Simulation summary

According to RPBE on r²SCAN geometries, one impact of a neutral 25 eV Br atom on clean Si(100)-p(2×2) with buckled dimers (perpendicular impact, aimed 1.79 Å laterally from a surface Si at the very top and 0.84 Å from a deeper Si 1.4 Å beneath the top, 0 K slab, at the instant of greatest force on the projectile) (remark: not checked against measurements; one trajectory, not a mean) has a potential energy V (zero for the slab at rest with the projectile far away) of 2.17 eV.